Calculations on Bi on the Se site (BiSe) (site 3 of 4) in Ga₈Te₃Se₄S (space group P1) (site fraction 1/8) with MACE-MPA-0+D3(BJ) (machine-learned potential) yield a substitutional energy of 1.80 eV.
With DFT-HSE06, we obtain for P substituting for O (site 1 of 2) in Na5PuO6 (space group C2/m) (1 in 18) (remark: doubtful: it includes the strain energy of another functional's geometry) a substitutional energy of 5.88 eV.
Calculations on Ga substituting for Te in InSiTe3 (space group P-31m) (1 in 18) with r2SCAN+rVV10 (remark: doubtful) yield a substitutional energy of 1.82 eV.
Calculations on Pb on the Ir site (PbIr) in A15 Cr₃Ir (site fraction 1/8) with r2SCAN+rVV10+SOC yield a substitutional energy of 2.87 eV.
Calculations on Y on the Sn site (YSn) in L12 Pd₃Sn (site fraction 1/8) with rev-vdW-DF2 (remark: doubtful: it includes the strain energy of another functional's geometry) yield a substitutional energy of -1.95 eV.
With vdW-DF2, we obtain for As on the S site (AsS) in AgCuHgGeS₄ (space group I4̄) (site fraction 1/16) (remark: doubtful: it includes the strain energy of another functional's geometry) a substitutional energy of 1.13 eV.
With r2SCAN+SOC, we obtain for Pb on the Ga site (PbGa) in ScIrGa (space group Pnma) (site fraction 1/8) (remark: doubtful: it includes the strain energy of another functional's geometry) a substitutional energy of 1.58 eV.
With DFT-r2SCAN, we obtain for Au on the Ti site (AuTi) in CsCl-type TiCo (site fraction 1/16) a substitutional energy of 0.73 eV.
With BEEF-vdW, we obtain for Bi on the Ge site (BiGe) in Ti₂PtNiGe₂ (space group P4̄m2) (site fraction 1/8) (remark: doubtful: it includes the strain energy of another functional's geometry) a substitutional energy of 1.70 eV.
With r2SCAN+D3(BJ), we obtain for Ge on the Zn site (GeZn) in sphalerite ZnSe (site fraction 1/16) a substitutional energy of 2.42 eV.
Calculations on S substituting for P in CdGePAs (space group Cc) (1 in 8) with AM05 (remark: doubtful: it includes the strain energy of another functional's geometry) yield a substitutional energy of 0.18 eV.
Calculations on Si on the Al site (SiAl) (next to 4 N) in Al₅N₄As (space group Cm) (site fraction 1/15) with SOGGA yield a substitutional energy of 1.11 eV.
Calculations on Si substituting for S in β-GaS (space group P63/mmc) (1 in 16) with r2SCAN+D3(BJ) yield a substitutional energy of 3.85 eV.
With r2SCAN+rVV10, we obtain for Fe on the Ir site (FeIr) in Zr₃IrRhAuZn₃ (space group P3) (site fraction 1/6) (remark: doubtful: it includes the strain energy of another functional's geometry) a substitutional energy of 2.21 eV.
With PET-OMat-S (machine-learned potential), we obtain for Sb on the Se site (SbSe) (site 1 of 3) in Ag₃PSe₄ (space group Pmn2₁) (site fraction 1/16) a substitutional energy of 1.05 eV.
With PET-MAD-S 1.6+D3(BJ) (machine-learned potential), we obtain for Te substituting for Se (site 7 of 7) in Sn3GeSSe7 (space group P3m1) (1 in 28) a substitutional energy of 0.66 eV.
With MACE-MPA-0 (machine-learned potential), we obtain for Bi on the Mg site (BiMg) in geikielite (MgTiO₃) (site fraction 1/8) a substitutional energy of 4.49 eV.
With mBEEF, we obtain for Ba on the Ca site (BaCa) in CaTl₂O₄ (space group Cmcm) (site fraction 1/6) (remark: doubtful: it includes the strain energy of another functional's geometry) a substitutional energy of 0.74 eV.
With SevenNet-l3i5 (machine-learned potential), we obtain for Cu on the Pd site (CuPd) in Mg₂PdO₄ (space group Cmmm) (site fraction 1/4) a substitutional energy of 0.40 eV.
Calculations on O on the C site (OC) in tetragonal YC₂ (site fraction 1/16) with SCAN+rVV10 (remark: doubtful: it includes the strain energy of another functional's geometry) yield a substitutional energy of -2.49 eV.
Calculations on Al on the Si site (AlSi) (site 3 of 8) in Si₈CGe₇ (space group Pm) (site fraction 1/16) with MACE-MPA-0 (machine-learned potential) yield a substitutional energy of 0.28 eV.
With DFT-r2SCAN, we obtain for Al on the Cd site (AlCd) in Cd₂HgZnSe₄ (space group Amm2) (site fraction 1/8) a substitutional energy of 0.21 eV.
Calculations on Ag on the Cd site (AgCd) (site 1 of 4) in Cd₄Zn₃Te₇ (space group R3m) (site fraction 1/12) with DFT-PBEsol yield a substitutional energy of 1.09 eV.
Calculations on C on the O site (CO) in ilmenite-type CdSnO₃ (site fraction 1/24) with SevenNet-l3i5 (machine-learned potential) yield a substitutional energy of 6.69 eV.